Cd3BeTe4 [I-42m, #121] was studied in the study of doping limits (r2SCAN, against HSE06's band edges), where its VBM-referenced Fermi energy at the hole-doping limit equals -0.41 eV and its depth of the n-type pinning level below the bottom of the conduction band equals 0.20 eV.